{"compound": "InGaZnO4", "system": "O recoil, layered Ga/Zn-ordered phase, axes b < a < c, first shell 3 In and 1 Zn, N = 182, 0 K, initial velocity ~3° off [100], 60° from the nearest neighbour bond, In atom 3.9 Å along the track at 0.9 Å impact parameter", "method": "r2SCAN molecular dynamics", "remark": "this method missed its lab check in oxides; may depend on the k-points and the cell's size; from the kinematics of one head-on collision with a free atom", "minimum xenon ion kinetic energy to reach the recoil threshold for any stable defect [eV]": 35.4, "minimum electron kinetic energy to reach the recoil threshold for any residual lattice damage [keV]": 91.7}
{"compound": "4H-SiC", "space_group": "P63mc", "system": "P on Si's site next to a vacancy of Si, on the hexagonal site of Si and the quasi-cubic site of Si, net spin 1 μB at charge -2 and 0 μB at charge -3", "method": "r2SCAN", "remark": "such barriers missed their lab check, and real ones can be far lower", "classical electron trapping barrier from configuration-coordinate potential energy curves, defect charge -2 before capture [eV]": 0.01, "Marcus barrier height for electron trapping at the defect with charge -2 [eV]": 0.01}
{"compound": "GaN", "system": "Ga-site Ge neighboring N-site As, charge state +1", "method": "r2SCAN", "remark": "such values missed their lab check, which had only other elements", "ΔEB(Ga 2p) relative to the perfect crystal (initial state, mean of 3 atoms 2.8 Å from the defect centre) [eV]": 0.55, "initial-state Ga 2p core-level shift ΔEB with respect to the perfect crystal for the atom at 3.0 Å from the defect centre [eV]": 0.63, "ΔEB(Ga 2p) relative to the perfect crystal (initial state, mean of 4 atoms 3.3 Å from the defect centre) [eV]": 0.52, "ΔEB(Ga 2p) relative to the perfect crystal (initial state, mean of 2 atoms 3.8 Å from the defect centre) [eV]": 0.46, "ΔEB(Ga 2p) relative to the perfect crystal (initial state, mean of 2 atoms 4.0 Å from the defect centre) [eV]": 0.42}
{"compound": "a parallel bilayer of Sb2Te3 sliding from AbCaB CaBcA to AbCaB AbCaB stacking", "system": "sites lettered from the bottom, anions in capitals", "method": "LDA", "remark": "not checked against measurements; the LDA lacks long-range dispersion", "interlayer binding energy (in AbCaB CaBcA stacking) [meV/Å²]": 20.83}
{"compound": "β-Ga2O3", "space_group": "C2/m", "system": "Li on Ga's site next to Zn on Ga's site, charge 0, spin 1/2, on the Ga site with 4 O at a mean 1.84 Å and the Ga site with 4 O at a mean 1.84 Å, about C1 symmetry, nucleus: Ga with 4 O at 1.83 to 1.86 Å, 3.2 Å from the atom with the most spin", "method": "HSE06", "remark": "the isotropic part lacks core polarization", "isotropic hf interaction constant a of ⁶⁹Ga [MHz]": -41.1, "Ga-69 dipolar hyperfine constant A_dip (A∥ = A_iso + 2A_dip) [MHz]": 0.68}
{"compound": "ordered Mg0.5Zn0.5Se", "space_group": "P-4m2", "system": "interstitial Pd, ordered alloy", "method": "r2SCAN+rVV10", "remark": "this charge state isn't settled", "d_min(Pd–Zn), q = +2 [Å]": 2.72}
{"compound": "bare (1-102)-oriented α-Al2O3 substrate", "system": "ordered monolayer of the amine C18H39N (R-NH2 → RNH2*, R = octadecyl), 1-molecule cell, 4.11 molecules/nm²", "method": "rev-vdW-DF2", "remark": "this kind of calculation missed its lab check; such tilts were far too large", "polar angle of the tail axis measured from the substrate normal [deg]": 46}
{"compound": "a 5-atom Pt cluster on Rh(111)", "system": "lowest form found, unreacted with the surface", "method": "r2SCAN+rVV10", "remark": "this method missed its lab check; a larger cell may hold a lower, longer shape; the program warned about an electronic state; the slab's magnetism may be an artefact", "energy gain per atom on clustering of isolated adatoms (positive if clustering is favourable) [eV]": 0.56, "adatom detachment energy (one atom, final state an isolated adatom) [eV]": 0.99, "E_f/atom, referenced to the bulk metal [eV]": 0.59, "per-atom atomisation energy of the adsorbed cluster into gas-phase atoms, leaving the clean slab [eV]": 5.52, "ΔE of fission into supported clusters of size 3 and 2 [eV]": 1.06}
{"compound": "Y2Si2O7 (amorphous)", "system": "reaction Si-O + HF → Si-F + H-O of one molecule with one Si-O bond, lowest-lying among such bonds considered", "method": "r2SCAN+rVV10", "remark": "barely checked against measurements; a learned potential made the glass; probably about 0.2 eV too low, to judge by coupled cluster on molecules; the search is unsure in glasses with a metal; the molecule may have easier ways to react; the attacked bond doesn't fully break", "reaction barrier measured from the free molecule and the empty glass [eV]": -0.04}
{"compound": "baddeleyite (ZrO2)", "system": "Zr-site Ge neighboring O-site C, charge -1, spin 1/2, on the O site with 4 Zr at a mean 2.21 Å, about C1 symmetry, nucleus: Zr with 6 O at 2.02 to 2.34 Å and 1 C at 2.32 Å, 2.32 Å from the atom with the most spin", "method": "PBEsol on HSE06 geometries", "remark": "this charge is never the stable one; the isotropic part is numerically unsure by about 3 MHz; the isotropic part lacks core polarization", "⁹¹Zr isotropic hyperfine coupling constant [MHz]": -16.2}
{"compound": "Ti atom dissolved interstitially in amorphous In2O3", "system": "charge state +4, averaged over cells", "method": "r2SCAN", "remark": "a learned potential made the glass", "q_Bader(Ti) at the migration saddle [e]": 2.24, "total magnetic moment at the transition state of migration [μB]": 0.0, "dNN(Ti) at the migration transition state [Å]": 1.83, "network deformation energy of the glass in the activated state of the diffusion hop [eV]": 8.02}
{"compound": "bare TiN(100) surface", "system": "ordered monolayer of the amine C10H6F17N (R-NH2 → RNH2*, R = 1H,1H,2H,2H-perfluorodecyl), 1-molecule cell, 2.8 molecules/nm²", "method": "r2SCAN+rVV10 on rev-vdW-DF2 geometries", "remark": "not checked against measurements", "reaction energy per molecule relative to the uncoated surface and gas-phase molecules (negative = favorable) [eV]": -1.77, "work function of the surface without the monolayer [eV]": 2.79}
{"compound": "β-Si3N4", "system": "Si-site Ti neighboring Si on the N site, charge 0, spin 1/2, on the N site with 3 Si at a mean 1.73 Å, about Cs symmetry, nucleus: Si with 4 N at 1.71 to 1.75 Å, 3.62 Å from the atom with the most spin, mean of 2 alike", "method": "r2SCAN on HSE06 geometries", "atomic spin population (Voronoi partitioning) [electrons]": 0.002}
{"compound": "Si2N2O", "space_group": "Cmc21", "system": "Si-site Cr, charge +1, spin 1/2, about C1 symmetry, nucleus: Si with 1 O at 1.61 Å and 3 N at 1.71 to 1.77 Å, 3.02 Å from the atom with the most spin", "method": "r2SCAN on HSE06 geometries", "remark": "the isotropic part lacks core polarization", "²⁹Si isotropic hyperfine coupling constant [MHz]": -31.7, "b(²⁹Si) (A∥ = a + 2b) [MHz]": -2.42}
{"compound": "Ni2Al3", "space_group": "P-3m1", "system": "Al-site Ir, most stable of the symmetry-inequivalent sites", "method": "r2SCAN", "remark": "not checked against measurements", "solution energy of Ir relative to bulk Ir and bulk Al [eV]": 1.33}
{"compound": "anatase TiO2", "space_group": "I41/amd", "system": "Ti-site Ca", "method": "r2SCAN", "remark": "this charge state isn't settled", "calcium Bader net charge at a total defect charge of +2 [e]": 1.57}
{"compound": "reaction HF + In(OH)2(OInCl2(H2O))(H2O) → InFCl2(H2O) + In(OH)3(H2O) in water", "system": "1 M in pure H2O, no dissociation, no explicit solvent waters", "method": "r2SCAN-D4/SMD//B3LYP-D4", "remark": "checked against only a few measurements; the continuum hydrates HF too weakly", "Gibbs free energy change for the reaction at 25 °C [kJ/mol]": 8.1}
{"compound": "a-In-Sn-Zn-O (In:Sn:Zn = 3:1:2) containing an H_i defect", "system": "site-averaged, EF at the CBM, relative to ½H2", "method": "HSE06 (relaxed in HSE06)", "remark": "a learned potential made the glass; not checked against measurements", "energy required to form the defect in charge state +1 [eV]": -1.06, "formation energy E_f of the -1 charge state (-1 state restricted to the hydride) [eV]": 1.31}
{"compound": "GaP", "system": "Ga-site Si neighboring Ga-site Mg, charge 0, atom: Si with 4 P at 2.24 to 2.29 Å, part of the defect", "method": "r2SCAN ΔSCF", "remark": "such values missed their lab check; one k-point can split like atoms by about 0.3 eV; the frozen core may make Si's shifts 10 to 20% too large", "Si 2p core-level binding energy shift relative to substitutional Si on the Ga site in charge state +1 [eV]": -0.33, "initial-state term of ΔEB(Si 2p) (reference: Si on the Ga site, defect charge +1) [eV]": -0.35, "Si 2p XPS shift due to final-state effects (referenced to silicon substituting for gallium in the +1 charge state) [eV]": 0.02}
{"compound": "Si3N4/GaN stack with interfaces on the polar GaN faces", "system": "Ga atom (bonded to 4 N at 1.84 to 1.96 Å; 1.8 Å from the defect's centre; 1.5 Å into the GaN from the interface at the N face (000-1) of GaN) at an N dangling bond (backed by three Ga) (charge -1; 0.9 Å into the GaN from the interface at the N face (000-1) of GaN) in a stack", "method": "r2SCAN ΔSCF on HSE06 geometries", "remark": "atoms' shifts narrowly missed their lab check; one small model of the interface", "Ga 2p binding energy shift referenced to the average in the interior of defect-free GaN [eV]": -0.57}
{"compound": "reaction Co(acac)3* → Co(acac)2* + acac* on Co/Si-terminated CoSi(100) precovered with 5.1 Cl per nm²", "system": "1.56 nm² cell, acac: acetylacetonate", "method": "RPBE//rev-vdW-DF2", "remark": "only an estimate, as no saddle converged; the reactant is unbound in this method, so this means little", "energy barrier for the surface reaction from the adsorbed initial state [eV]": 4.19}
{"compound": "h-BN", "space_group": "P63/mmc", "system": "N on B's site next to O on N's site, at the measured lattice, charge -1, atom: B with 1 O at 1.37 Å and 2 N at 1.45 Å, 1.4 Å from the defect", "method": "r2SCAN ΔSCF", "remark": "such values missed their lab check, which had only other elements", "B 1s core-level shift relative to the perfect crystal [eV]": -0.54, "initial-state component of the boron 1s XPS chemical shift, referenced to the defect-free host [eV]": -0.36, "ΔEB(B 1s) due to final-state effects (vs. the pristine host) [eV]": -0.18}
{"compound": "MgO", "system": "Mg-site Re, total spin moment of 1 μB in the +4 charge state and 2 μB in the +3 charge state", "method": "r2SCAN", "remark": "an unsure charge correction; one charge would lose its carrier to a band; such values missed their lab check", "E_rel (q = +4, from the q = +3 geometry) [eV]": 0.95, "HR factor, q = +4, starting at the q = +3 geometry": 12, "energy of the effective phonon mode at charge +4, 1D configuration coordinate for the +4/+3 transition [meV]": 73, "E_rel (q = +3, from the q = +4 geometry) [eV]": 1.04, "HR factor, q = +3, starting at the q = +4 geometry": 13, "energy of the effective phonon mode at charge +3, 1D configuration coordinate for the +4/+3 transition [meV]": 72}
{"compound": "layered hexagonal (held flat) AlN with Zn on 8.33% of the cation sites and Ti on 8.33% of the cation sites", "system": "clamped to the wurtzite phase's (0001) plane at -2% biaxial strain, one quasi-random Al40Zn4Ti4N48 cell", "method": "LDA", "remark": "not checked against measurements", "lattice constant a [Å]": 3.057, "unit-cell parameter c [Å]": 4.524}